Calculated properties

MS1 predicts that Ir4Hg3Si [I4/mmm, tetragonal] has a volume of 15.8 Å³ per atom.

EAM (force field) gives Pd3Ag2Cu2 [C2/m, monoclinic] (remark: without LO-TO splitting) a top optical phonon of 196 cm⁻¹.

DFT-PBEsol gives InGa3Al2As2Sb4 [P1, triclinic] a volume of 27.6 Å³ per atom.

HSEsol gives Ag2CdGeS2Se2 [Fmm2, orthorhombic] a calculated band gap of 1.05 eV.

DFT-r2SCAN predicts that Y3CuSnSe7 [P6_3, hexagonal] (with the lattice vectors of La3CuSnSe7) has a mean distance to the nearest neighbour of 2.577 Å and a mean distance from the Y site to its 9 nearest neighbours of 3.193 Å.

MACE-MPA-0 (machine-learned potential) gives Y2HfScZn12 [P-6m2, hexagonal] an elastic constant C11 of 68.25 GPa, an elastic constant C12 of 73.58 GPa, an elastic constant C13 of 45.42 GPa, an elastic constant C33 of 142.6 GPa and an elastic constant C44 of 35.03 GPa.

DFT (LDA) predicts that rock-salt TiC [Fm-3m] (+1% uniaxial strain along [110]) has a density of states within about 0.2 eV of the Fermi level of 0.155 states/eV per atom and a mean Fermi velocity of 5.398 10⁵ m/s.

vdW-DF-C09 gives Cs2IrF6 [Fm-3m, cubic] a calculated band gap of 0.00 eV.

DFT (LDA) predicts that Mn2Ir3Ge [P6_3/mmc, hexagonal] (remark: not the ground state) has a density of states within about 0.4 eV of the Fermi level of 0.867 states/eV per atom, a spin polarisation near the Fermi level of 11.63 % and a largest spin moment on one atom of 3.751 μB.

DFT-PBEsol predicts that Co2AgCu2In [P3m1, trigonal] has an energy of formation of 0.26 eV per atom.

DFT-HSE06 gives Pt3ZnSb2 [Cmcm, orthorhombic] (with the lattice vectors of Pt3BiSb2) a calculated band gap of 0.00 eV.

B3PW91 predicts that Rb2PbHfSe4 [P-1, triclinic] (chemically ordered, P2/m) has a calculated band gap of 1.64 eV.